DFT results

Compound	Symmetry	Method	Atomic volume [Å^3/atom]
LaNi4Zn	P-6m2, #187	r2SCAN	15